Compound & Case & Functional & Remark & Result \\
\hline
an adlayer of CH3 on Co/Si-terminated CoSi(100) & 1.17 nm² cell & RPBE//rev-vdW-DF2 & not checked against measurements & integral adsorption energy per adsorbate at 0.9 nm⁻² (negative if bound) -1.78 eV; integral adsorption energy per adsorbate at 3.4 nm⁻² (negative if bound) -1.74 eV; integral adsorption energy per adsorbate at 5.1 nm⁻² (negative if bound) -1.70 eV; integral adsorption energy per adsorbate at 6.8 nm⁻² (negative if bound) -1.55 eV; integral adsorption energy per adsorbate at 8.5 nm⁻² (negative if bound) -1.38 eV; integral adsorption energy per adsorbate at 10.2 nm⁻² (negative if bound) -1.11 eV \\
an adlayer of PhEt on Ru(10-15) & 1.35 nm² cell, PhEt: ethylbenzene & RPBE//rev-vdW-DF2 & not checked against measurements; a forced packing, past saturation & integral adsorption energy per adsorbate at 4.4 nm⁻² (negative if bound) 1.74 eV \\
CH3 adlayer on the Si-terminated HfSi(210) surface (b < c < a) & surface cell area 1.07 nm² & optB88-vdW//rev-vdW-DF2 & not checked against measurements & integral adsorption energy per adsorbate at 10.3 nm⁻² (negative if bound) -1.64 eV; integral adsorption energy per adsorbate at 11.2 nm⁻² (negative if bound) -1.57 eV \\
adsorbed PF3 on Si-terminated IrSi(011), with lattice axes ordered b < a < c & surface cell area 1.57 nm² & rev-vdW-DF2 & not checked against measurements; the surface itself rearranges; at best metastable in rev-vdW-DF2; a forced packing, past saturation; lies above a mixture of thinner and denser layers in rev-vdW-DF2 & integral adsorption energy per adsorbate at 5.7 nm⁻² (negative if bound) -0.80 eV \\